Relaxed structures from a DFT study of Sb on Ag's site at the 1/2⟨110⟩ edge dislocation in Ag (Fm-3m)

They can include metastable forms and reference structures, such as a clean host or a free molecule. Learned potentials proposed many of the starting structures, and made any amorphous part.

The defect in the dipole's cell (Ag743Sb), relaxed in PBEsol with the first 506 atoms held:
744
Lattice="44.7243 0 0 0.0742 28.0606 2.4825 0 0 9.93" pbc="T T T"
Ag 2.851 1.278 0.74
Ag 17.828 1.309 0.727
Ag 5.831 1.37 0.713
Ag 8.823 1.406 0.7
Ag 11.834 1.407 0.698
Ag 14.84 1.382 0.706
Ag 21.371 8.113 0.733
Ag 38.652 0.923 0.821
Ag 41.619 1.02 0.801
Ag 44.594 1.149 0.772
Ag 2.205 8.219 0.763
Ag 18.615 8.267 0.823
Ag 4.942 8.344 0.886
Ag 15.89 8.344 0.969
Ag 7.666 8.354 1.034
Ag 10.408 8.318 1.119
Ag 13.159 8.323 1.093
Ag 7.291 3.689 1.427
Ag 10.323 3.689 1.405
Ag 13.361 3.683 1.412
Ag 16.388 3.652 1.448
Ag 1.283 3.509 1.516
Ag 19.396 3.549 1.497
Ag 4.277 3.631 1.471
Ag 28.517 10.221 1.529
Ag 31.339 10.193 1.513
Ag 34.165 10.188 1.512
Ag 36.99 10.206 1.524
Ag 39.812 10.262 1.542
Ag 37.128 3.201 1.586
Ag 40.073 3.27 1.574
Ag 43.03 3.377 1.551
Ag 25.702 10.288 1.553
Ag 22.903 10.407 1.585
Ag 42.62 10.367 1.566
Ag 0.684 10.513 1.605
Ag 20.121 10.562 1.635
Ag 39.712 17.345 1.584
Ag 3.462 10.659 1.667
Ag 6.243 10.733 1.748
Ag 17.342 10.686 1.708
Ag 42.49 17.479 1.653
Ag 0.55 17.631 1.697
Ag 3.353 17.748 1.724
Ag 6.171 17.817 1.743
Ag 14.646 17.824 1.748
Ag 17.464 17.769 1.726
Ag 9.02 10.729 1.817
Ag 11.79 10.718 1.832
Ag 14.562 10.723 1.789
Ag 8.997 17.844 1.758
Ag 11.822 17.844 1.761
Ag 8.808 5.973 2.09
Ag 11.844 5.965 2.076
Ag 14.892 5.957 2.115
Ag 17.975 5.896 2.209
Ag 5.738 5.956 2.161
Ag 41.464 5.625 2.344
Ag 23.972 5.651 2.331
Ag 44.409 5.737 2.311
Ag 21.005 5.773 2.288
Ag 2.676 5.865 2.253
Ag 29.819 5.511 2.363
Ag 32.726 5.492 2.366
Ag 35.631 5.503 2.367
Ag 38.542 5.545 2.361
Ag 26.904 5.562 2.354
Ag 35.565 12.558 2.35
Ag 38.371 12.588 2.378
Ag 41.173 12.672 2.41
Ag 43.964 12.809 2.443
Ag 7.437 27.154 2.445
Ag 10.408 27.176 2.444
Ag 13.383 27.163 2.445
Ag 2.026 12.96 2.481
Ag 18.78 12.996 2.5
Ag 4.818 13.067 2.527
Ag 40.976 19.775 2.482
Ag 40.269 26.726 2.541
Ag 43.249 26.849 2.509
Ag 1.503 26.981 2.479
Ag 4.472 27.089 2.455
Ag 16.354 27.112 2.452
Ag 7.614 13.105 2.576
Ag 10.404 13.104 2.605
Ag 13.193 13.098 2.594
Ag 15.985 13.076 2.55
Ag 43.745 19.926 2.555
Ag 1.839 20.052 2.575
Ag 4.688 20.14 2.578
Ag 7.549 20.188 2.581
Ag 10.413 20.203 2.584
Ag 13.275 20.193 2.583
Ag 16.134 20.155 2.579
Ag 1.36 1.215 3.238
Ag 4.34 1.331 3.207
Ag 7.325 1.394 3.187
Ag 10.328 1.41 3.181
Ag 13.339 1.399 3.183
Ag 16.335 1.353 3.197
Ag 31.307 7.837 3.17
Ag 34.17 7.833 3.171
Ag 25.595 7.933 3.179
Ag 28.447 7.867 3.174
Ag 37.033 7.854 3.174
Ag 39.893 7.911 3.177
Ag 22.768 8.042 3.195
Ag 42.737 8.008 3.181
Ag 0.821 8.142 3.21
Ag 39.749 14.986 3.238
Ag 40.134 0.966 3.295
Ag 43.105 1.082 3.269
Ag 19.987 8.192 3.252
Ag 3.578 8.291 3.299
Ag 42.539 15.107 3.282
Ag 0.601 15.26 3.319
Ag 17.251 8.322 3.375
Ag 6.304 8.363 3.445
Ag 3.395 15.386 3.351
Ag 17.415 15.407 3.36
Ag 6.198 15.457 3.383
Ag 9.004 15.478 3.409
Ag 11.808 15.476 3.415
Ag 14.612 15.46 3.395
Ag 0.195 22.325 3.434
Ag 3.134 22.431 3.405
Ag 6.052 22.502 3.391
Ag 8.961 22.537 3.387
Ag 11.866 22.54 3.388
Ag 14.774 22.515 3.392
Ag 14.527 8.338 3.522
Ag 41.941 22.197 3.485
Ag 9.034 8.334 3.572
Ag 11.785 8.315 3.603
Ag 5.781 3.67 3.93
Ag 8.806 3.692 3.894
Ag 11.843 3.686 3.887
Ag 14.876 3.675 3.91
Ag 41.549 3.32 4.047
Ag 44.516 3.442 4.017
Ag 20.892 3.481 4.002
Ag 2.778 3.575 3.977
Ag 17.894 3.609 3.955
Ag 27.108 10.249 4.022
Ag 29.928 10.204 4.002
Ag 32.752 10.188 3.993
Ag 35.578 10.193 3.999
Ag 38.402 10.228 4.015
Ag 24.3 10.341 4.05
Ag 41.218 10.309 4.035
Ag 35.658 3.181 4.069
Ag 38.599 3.23 4.064
Ag 44.016 10.436 4.065
Ag 21.511 10.482 4.09
Ag 2.073 10.59 4.115
Ag 41.101 17.405 4.104
Ag 18.733 10.634 4.151
Ag 4.852 10.708 4.189
Ag 15.952 10.715 4.233
Ag 43.88 17.557 4.16
Ag 1.949 17.695 4.195
Ag 4.76 17.789 4.216
Ag 7.584 17.835 4.234
Ag 10.41 17.846 4.244
Ag 13.234 17.837 4.239
Ag 16.056 17.802 4.22
Ag 43.327 24.556 4.23
Ag 1.575 24.684 4.197
Ag 4.529 24.784 4.176
Ag 7.472 24.844 4.168
Ag 16.298 24.805 4.175
Ag 10.412 24.866 4.168
Ag 13.353 24.854 4.169
Ag 7.633 10.738 4.27
Ag 10.406 10.721 4.314
Ag 13.175 10.72 4.3
Ag 40.337 24.427 4.273
Ag 16.433 5.937 4.64
Ag 7.278 5.972 4.6
Ag 10.327 5.968 4.559
Ag 13.363 5.963 4.571
Ag 19.499 5.839 4.736
Ag 4.199 5.92 4.693
Ag 28.363 5.532 4.842
Ag 31.273 5.498 4.847
Ag 34.178 5.494 4.849
Ag 37.086 5.52 4.848
Ag 25.441 5.602 4.827
Ag 40.001 5.581 4.837
Ag 22.495 5.708 4.795
Ag 42.932 5.678 4.812
Ag 1.173 5.801 4.769
Ag 36.968 12.568 4.845
Ag 39.773 12.623 4.877
Ag 42.57 12.736 4.909
Ag 0.633 12.886 4.944
Ag 39.609 19.711 4.902
Ag 2.988 27.04 4.948
Ag 5.954 27.127 4.931
Ag 14.869 27.143 4.93
Ag 17.839 27.069 4.942
Ag 8.922 27.17 4.926
Ag 11.896 27.174 4.927
Ag 20.174 12.93 4.96
Ag 3.421 13.022 4.986
Ag 17.383 13.045 5.007
Ag 6.216 13.094 5.035
Ag 42.354 19.851 5.01
Ag 38.779 26.68 5.037
Ag 41.759 26.784 5.008
Ag 44.739 26.916 4.976
Ag 9.01 13.107 5.078
Ag 11.798 13.101 5.087
Ag 14.588 13.092 5.058
Ag 0.425 19.994 5.052
Ag 3.261 20.101 5.06
Ag 6.118 20.168 5.062
Ag 8.981 20.199 5.065
Ag 11.844 20.201 5.067
Ag 14.705 20.178 5.064
Ag 44.594 1.149 5.736
Ag 2.851 1.278 5.705
Ag 17.828 1.309 5.692
Ag 5.831 1.37 5.678
Ag 8.823 1.406 5.665
Ag 11.834 1.407 5.663
Ag 14.84 1.382 5.671
Ag 29.877 7.848 5.654
Ag 32.739 7.832 5.652
Ag 35.602 7.84 5.655
Ag 27.019 7.895 5.659
Ag 38.464 7.878 5.658
Ag 24.177 7.982 5.667
Ag 41.318 7.954 5.66
Ag 21.371 8.113 5.698
Ag 44.147 8.07 5.673
Ag 2.206 8.219 5.728
Ag 38.352 14.95 5.695
Ag 41.145 15.039 5.744
Ag 38.651 0.923 5.786
Ag 41.619 1.02 5.766
Ag 18.615 8.267 5.788
Ag 43.932 15.184 5.784
Ag 1.997 15.329 5.818
Ag 4.796 15.429 5.849
Ag 18.814 15.36 5.824
Ag 4.942 8.344 5.851
Ag 15.89 8.344 5.934
Ag 16.013 15.44 5.86
Ag 7.601 15.472 5.88
Ag 10.407 15.479 5.898
Ag 13.21 15.471 5.89
Ag 43.437 22.262 5.939
Ag 1.668 22.382 5.9
Ag 4.594 22.471 5.879
Ag 7.507 22.523 5.871
Ag 10.414 22.542 5.87
Ag 13.32 22.531 5.872
Ag 16.231 22.489 5.879
Ag 7.666 8.354 5.999
Ag 40.428 22.137 6.005
Ag 10.408 8.318 6.084
Ag 13.159 8.323 6.058
Ag 4.277 3.631 6.436
Ag 7.291 3.689 6.392
Ag 10.324 3.689 6.37
Ag 13.361 3.683 6.378
Ag 16.388 3.652 6.413
Ag 40.073 3.27 6.54
Ag 43.03 3.377 6.516
Ag 1.283 3.509 6.481
Ag 19.396 3.549 6.462
Ag 28.517 10.221 6.494
Ag 31.34 10.193 6.478
Ag 34.165 10.188 6.477
Ag 36.99 10.206 6.489
Ag 25.702 10.289 6.518
Ag 39.812 10.262 6.507
Ag 42.62 10.367 6.531
Ag 39.712 17.345 6.549
Ag 37.128 3.201 6.55
Ag 22.903 10.407 6.55
Ag 0.684 10.512 6.57
Ag 20.121 10.562 6.6
Ag 3.462 10.659 6.632
Ag 42.49 17.479 6.618
Ag 8.942 24.859 6.65
Ag 6.243 10.733 6.713
Ag 17.343 10.687 6.673
Ag 0.55 17.631 6.662
Ag 3.353 17.748 6.689
Ag 6.171 17.817 6.708
Ag 8.997 17.844 6.723
Ag 11.822 17.844 6.725
Ag 14.646 17.824 6.713
Ag 17.464 17.769 6.691
Ag 41.834 24.489 6.733
Ag 0.092 24.622 6.695
Ag 3.054 24.738 6.667
Ag 6.001 24.819 6.653
Ag 14.825 24.834 6.654
Ag 11.883 24.864 6.651
Ag 9.02 10.73 6.781
Ag 11.79 10.718 6.797
Ag 14.563 10.723 6.754
Ag 11.843 5.965 7.041
Ag 5.738 5.956 7.126
Ag 8.807 5.973 7.055
Ag 14.893 5.957 7.08
Ag 2.676 5.865 7.218
Ag 17.974 5.896 7.174
Ag 29.819 5.511 7.328
Ag 32.726 5.492 7.331
Ag 35.631 5.503 7.332
Ag 38.542 5.546 7.326
Ag 26.904 5.562 7.319
Ag 41.464 5.625 7.309
Ag 23.972 5.651 7.296
Ag 44.409 5.737 7.276
Ag 21.005 5.773 7.252
Ag 35.565 12.558 7.314
Ag 38.371 12.589 7.343
Ag 41.173 12.673 7.375
Ag 43.964 12.809 7.408
Ag 2.026 12.96 7.446
Ag 40.976 19.775 7.447
Ag 1.503 26.981 7.444
Ag 4.472 27.089 7.42
Ag 16.354 27.112 7.416
Ag 7.437 27.154 7.41
Ag 10.408 27.176 7.409
Ag 13.383 27.163 7.411
Ag 18.78 12.996 7.465
Ag 4.818 13.067 7.492
Ag 7.614 13.105 7.541
Ag 15.985 13.076 7.515
Ag 43.745 19.926 7.52
Ag 1.839 20.052 7.54
Ag 4.688 20.14 7.543
Ag 7.549 20.188 7.546
Ag 10.413 20.203 7.549
Ag 13.275 20.193 7.548
Ag 16.134 20.155 7.544
Ag 40.269 26.726 7.506
Ag 43.249 26.849 7.474
Ag 10.404 13.104 7.57
Ag 13.192 13.098 7.559
Ag 10.327 1.41 8.146
Ag 13.339 1.398 8.148
Ag 31.307 7.837 8.135
Ag 34.17 7.833 8.136
Ag 25.595 7.933 8.144
Ag 28.447 7.867 8.139
Ag 37.033 7.854 8.139
Ag 39.893 7.911 8.141
Ag 42.737 8.008 8.146
Ag 43.105 1.082 8.234
Ag 1.36 1.215 8.203
Ag 4.34 1.331 8.172
Ag 7.325 1.394 8.152
Ag 16.335 1.353 8.162
Ag 22.768 8.043 8.16
Ag 0.821 8.142 8.175
Ag 19.987 8.192 8.217
Ag 39.749 14.986 8.203
Ag 42.539 15.107 8.247
Ag 40.134 0.966 8.26
Ag 3.578 8.291 8.264
Ag 17.251 8.322 8.34
Ag 0.601 15.26 8.284
Ag 3.395 15.386 8.316
Ag 17.414 15.407 8.325
Ag 6.198 15.457 8.348
Ag 6.304 8.363 8.41
Ag 9.004 15.478 8.374
Ag 11.808 15.476 8.38
Ag 14.612 15.46 8.36
Ag 41.941 22.198 8.45
Ag 0.196 22.325 8.399
Ag 3.134 22.43 8.37
Ag 6.052 22.502 8.356
Ag 8.961 22.537 8.352
Ag 11.866 22.54 8.353
Ag 14.774 22.515 8.357
Ag 9.034 8.333 8.537
Ag 14.527 8.338 8.487
Ag 11.785 8.315 8.568
Ag 2.778 3.575 8.942
Ag 17.894 3.609 8.92
Ag 5.782 3.67 8.895
Ag 8.805 3.692 8.86
Ag 11.843 3.686 8.852
Ag 14.877 3.675 8.874
Ag 35.658 3.181 9.034
Ag 38.599 3.23 9.029
Ag 41.55 3.319 9.012
Ag 44.516 3.442 8.982
Ag 20.893 3.481 8.967
Ag 27.108 10.249 8.987
Ag 29.928 10.204 8.967
Ag 32.752 10.188 8.958
Ag 35.578 10.193 8.964
Ag 38.402 10.228 8.98
Ag 24.3 10.341 9.015
Ag 41.218 10.309 9
Ag 44.016 10.436 9.03
Ag 21.51 10.483 9.055
Ag 2.073 10.59 9.08
Ag 18.732 10.634 9.116
Ag 41.101 17.405 9.068
Ag 43.88 17.557 9.124
Ag 4.529 24.783 9.141
Ag 7.472 24.844 9.133
Ag 16.298 24.805 9.14
Ag 10.413 24.866 9.133
Ag 13.353 24.854 9.134
Ag 4.852 10.708 9.154
Ag 7.633 10.737 9.235
Ag 15.952 10.715 9.198
Ag 1.949 17.695 9.159
Ag 4.761 17.789 9.18
Ag 7.584 17.835 9.198
Ag 10.41 17.847 9.208
Ag 13.234 17.837 9.203
Ag 16.056 17.802 9.184
Ag 40.337 24.427 9.238
Ag 43.327 24.556 9.195
Ag 1.575 24.684 9.162
Ag 10.405 10.721 9.279
Ag 13.175 10.721 9.265
Ag 10.328 5.968 9.524
Ag 13.363 5.963 9.535
Ag 16.434 5.937 9.606
Ag 7.278 5.973 9.566
Ag 1.173 5.801 9.734
Ag 19.5 5.839 9.701
Ag 4.199 5.92 9.658
Ag 28.363 5.532 9.807
Ag 31.273 5.498 9.812
Ag 34.178 5.494 9.814
Ag 37.086 5.52 9.813
Ag 25.441 5.602 9.792
Ag 40.001 5.581 9.802
Ag 22.495 5.708 9.76
Ag 42.932 5.678 9.777
Ag 36.968 12.568 9.81
Ag 39.773 12.623 9.842
Ag 42.57 12.736 9.874
Ag 0.633 12.886 9.909
Ag 20.174 12.93 9.925
Ag 39.609 19.711 9.866
Ag 44.739 26.916 9.94
Ag 2.988 27.04 9.912
Ag 5.954 27.127 9.895
Ag 14.869 27.143 9.894
Ag 17.839 27.069 9.906
Ag 8.921 27.17 9.89
Ag 11.896 27.174 9.892
Ag 3.421 13.022 9.951
Ag 17.383 13.045 9.972
Ag 6.216 13.094 10
Ag 9.01 13.106 10.043
Ag 14.588 13.092 10.023
Ag 42.354 19.851 9.974
Ag 0.425 19.994 10.016
Ag 3.261 20.101 10.024
Ag 6.118 20.168 10.026
Ag 8.981 20.199 10.029
Ag 11.844 20.201 10.031
Ag 14.705 20.178 10.028
Ag 38.779 26.68 10.001
Ag 41.759 26.784 9.972
Ag 11.798 13.101 10.052
Ag 29.877 7.848 10.619
Ag 32.739 7.832 10.617
Ag 35.602 7.84 10.62
Ag 27.019 7.895 10.624
Ag 38.464 7.878 10.623
Ag 24.177 7.982 10.632
Ag 41.318 7.954 10.625
Ag 44.147 8.07 10.638
Ag 38.352 14.95 10.66
Ag 41.145 15.039 10.708
Ag 43.932 15.184 10.748
Ag 1.997 15.329 10.782
Ag 4.796 15.429 10.813
Ag 16.014 15.439 10.824
Ag 18.814 15.36 10.788
Ag 7.601 15.472 10.844
Ag 4.595 22.471 10.843
Ag 7.507 22.523 10.835
Ag 10.414 22.542 10.834
Ag 13.32 22.531 10.836
Ag 16.231 22.489 10.843
Ag 10.406 15.479 10.862
Ag 13.21 15.471 10.854
Ag 43.437 22.262 10.903
Ag 1.668 22.382 10.864
Ag 40.428 22.137 10.969
Ag 3.054 24.739 11.631
Ag 6.002 24.819 11.617
Ag 14.825 24.834 11.618
Ag 8.943 24.859 11.614
Ag 11.883 24.864 11.615
Ag 41.834 24.489 11.697
Ag 0.092 24.622 11.659
Ag 26.771 0.946 0.804
Ag 29.734 0.881 0.815
Ag 32.714 0.864 0.824
Ag 35.689 0.875 0.828
Ag 23.794 1.058 0.788
Ag 20.81 1.191 0.76
Ag 22.385 3.415 1.537
Ag 28.304 3.216 1.579
Ag 31.245 3.176 1.583
Ag 34.187 3.172 1.585
Ag 25.355 3.296 1.564
Ag 25.83 17.36 1.591
Ag 23.052 17.515 1.653
Ag 20.268 17.664 1.695
Ag 30.044 19.67 2.223
Ag 32.784 19.71 2.158
Ag 35.526 19.684 2.213
Ag 32.76 12.555 2.34
Ag 38.249 19.673 2.348
Ag 27.154 12.605 2.389
Ag 29.958 12.565 2.355
Ag 24.357 12.704 2.422
Ag 27.291 19.654 2.365
Ag 21.567 12.853 2.457
Ag 24.563 19.804 2.489
Ag 28.276 26.658 2.537
Ag 25.279 26.766 2.524
Ag 22.296 26.893 2.498
Ag 19.322 27.019 2.471
Ag 21.795 19.961 2.552
Ag 18.978 20.079 2.57
Ag 31.292 26.641 2.566
Ag 34.301 26.633 2.573
Ag 37.292 26.651 2.565
Ag 19.317 1.255 3.226
Ag 28.582 14.942 3.195
Ag 31.373 14.932 3.157
Ag 34.162 14.924 3.153
Ag 36.954 14.931 3.188
Ag 25.788 15.007 3.247
Ag 28.254 0.903 3.295
Ag 31.221 0.864 3.301
Ag 34.203 0.865 3.31
Ag 37.173 0.893 3.309
Ag 25.286 0.994 3.279
Ag 22.303 1.123 3.257
Ag 22.999 15.145 3.287
Ag 20.211 15.298 3.323
Ag 20.616 22.359 3.425
Ag 17.686 22.455 3.401
Ag 23.58 22.236 3.471
Ag 26.595 22.109 3.584
Ag 38.901 22.091 3.567
Ag 29.814 22.066 3.709
Ag 32.812 22.066 3.69
Ag 35.833 22.057 3.652
Ag 32.774 17.309 3.923
Ag 23.874 3.349 4.034
Ag 27.223 17.322 4.037
Ag 30.001 17.307 3.958
Ag 35.544 17.296 3.951
Ag 38.322 17.308 4.025
Ag 26.832 3.248 4.054
Ag 29.775 3.189 4.063
Ag 32.715 3.168 4.065
Ag 24.442 17.433 4.109
Ag 21.664 17.596 4.158
Ag 18.868 17.722 4.193
Ag 22.207 24.598 4.218
Ag 19.245 24.717 4.191
Ag 34.32 24.348 4.347
Ag 28.23 24.361 4.298
Ag 31.296 24.361 4.35
Ag 37.335 24.351 4.319
Ag 25.194 24.467 4.257
Ag 31.407 19.71 4.655
Ag 34.158 19.701 4.655
Ag 31.359 12.559 4.826
Ag 34.163 12.552 4.824
Ag 28.665 19.687 4.76
Ag 36.889 19.669 4.758
Ag 25.754 12.649 4.888
Ag 28.555 12.583 4.853
Ag 22.96 12.775 4.921
Ag 25.935 19.727 4.915
Ag 23.188 19.888 5.011
Ag 20.391 20.025 5.045
Ag 29.775 26.638 5.028
Ag 26.782 26.702 5.008
Ag 23.789 26.825 4.994
Ag 20.808 26.958 4.968
Ag 17.557 20.121 5.057
Ag 32.797 26.634 5.055
Ag 35.8 26.637 5.055
Ag 32.769 14.925 5.632
Ag 35.558 14.924 5.649
Ag 20.811 1.19 5.725
Ag 29.979 14.935 5.654
Ag 27.185 14.969 5.704
Ag 24.392 15.068 5.75
Ag 26.77 0.944 5.772
Ag 29.736 0.878 5.783
Ag 32.709 0.858 5.786
Ag 35.688 0.873 5.793
Ag 23.798 1.054 5.751
Ag 21.605 15.226 5.788
Ag 22.09 22.299 5.924
Ag 19.148 22.411 5.893
Ag 25.083 22.169 5.982
Ag 28.191 22.084 6.097
Ag 37.365 22.065 6.097
Ag 31.295 22.067 6.17
Ag 34.316 22.06 6.157
Ag 31.391 17.305 6.413
Ag 34.159 17.302 6.413
Ag 28.305 3.216 6.541
Ag 31.245 3.176 6.546
Ag 34.186 3.17 6.55
Ag 25.355 3.297 6.527
Ag 22.386 3.413 6.502
Ag 28.614 17.305 6.476
Ag 36.932 17.294 6.467
Ag 25.83 17.365 6.558
Ag 23.055 17.518 6.618
Ag 20.268 17.664 6.66
Ag 26.707 24.403 6.741
Ag 23.698 24.529 6.713
Ag 20.724 24.66 6.686
Ag 17.769 24.766 6.664
Ag 29.751 24.349 6.789
Ag 32.804 24.35 6.829
Ag 35.828 24.343 6.82
Ag 38.84 24.38 6.779
Ag 32.782 19.71 7.12
Ag 30.034 19.689 7.169
Ag 35.525 19.685 7.178
Ag 29.958 12.566 7.319
Ag 32.761 12.553 7.305
Ag 27.305 19.687 7.315
Ag 38.249 19.674 7.313
Ag 27.154 12.608 7.352
Ag 24.356 12.704 7.387
Ag 21.566 12.852 7.422
Ag 24.571 19.81 7.45
Ag 19.322 27.017 7.436
Ag 21.796 19.96 7.515
Ag 18.979 20.078 7.535
Ag 31.277 26.628 7.521
Ag 34.297 26.629 7.539
Ag 28.276 26.663 7.502
Ag 37.291 26.651 7.531
Ag 25.29 26.757 7.482
Ag 22.3 26.891 7.463
Ag 31.375 14.93 8.121
Ag 34.163 14.923 8.118
Ag 25.284 0.998 8.244
Ag 22.304 1.122 8.222
Ag 19.319 1.254 8.19
Ag 28.583 14.942 8.161
Ag 36.955 14.931 8.153
Ag 25.787 15.006 8.211
Ag 28.254 0.91 8.259
Ag 31.222 0.867 8.265
Ag 34.2 0.862 8.273
Ag 37.17 0.892 8.273
Ag 22.997 15.142 8.25
Ag 20.211 15.298 8.289
Ag 23.572 22.234 8.424
Ag 20.615 22.358 8.388
Ag 17.687 22.454 8.367
Ag 26.573 22.114 8.475
Ag 38.901 22.091 8.533
Ag 29.772 22.068 8.584
Ag 32.805 22.065 8.644
Ag 35.833 22.057 8.615
Ag 30.006 17.301 8.92
Ag 32.777 17.308 8.888
Ag 35.545 17.295 8.917
Ag 29.776 3.192 9.028
Ag 32.716 3.17 9.031
Ag 26.831 3.252 9.019
Ag 23.873 3.351 9
Ag 27.222 17.318 8.998
Ag 38.323 17.308 8.99
Ag 24.438 17.428 9.071
Ag 21.663 17.596 9.124
Ag 18.868 17.722 9.158
Ag 28.216 24.382 9.222
Ag 25.19 24.466 9.206
Ag 22.208 24.597 9.181
Ag 19.244 24.717 9.155
Ag 31.281 24.349 9.291
Ag 34.315 24.345 9.31
Ag 37.336 24.351 9.284
Ag 31.407 19.711 9.613
Ag 34.155 19.703 9.618
Ag 28.668 19.653 9.713
Ag 36.888 19.67 9.722
Ag 28.556 12.579 9.817
Ag 31.36 12.557 9.791
Ag 34.163 12.553 9.789
Ag 25.754 12.646 9.852
Ag 22.96 12.775 9.886
Ag 25.924 19.714 9.867
Ag 20.81 26.957 9.931
Ag 23.187 19.889 9.974
Ag 20.392 20.025 10.011
Ag 17.558 20.121 10.021
Ag 29.774 26.638 10
Ag 32.786 26.627 10.013
Ag 35.795 26.634 10.019
Ag 26.779 26.706 9.98
Ag 23.793 26.824 9.956
Ag 29.98 14.929 10.62
Ag 32.769 14.928 10.597
Ag 35.558 14.924 10.614
Ag 27.185 14.96 10.669
Ag 24.391 15.067 10.715
Ag 21.605 15.223 10.752
Ag 25.031 22.164 10.934
Ag 22.084 22.3 10.89
Ag 19.148 22.411 10.858
Sb 28.217 22.1 11.082
Ag 31.341 22.064 11.135
Ag 34.319 22.061 11.12
Ag 37.363 22.065 11.063
Ag 28.614 17.295 11.439
Ag 31.39 17.306 11.378
Ag 34.16 17.303 11.377
Ag 36.933 17.293 11.433
Ag 20.723 24.663 11.65
Ag 17.769 24.766 11.629
Ag 26.662 24.425 11.723
Ag 38.839 24.38 11.745
Ag 23.692 24.534 11.683
Ag 35.828 24.345 11.783
Ag 29.807 24.373 11.786
Ag 32.811 24.356 11.796
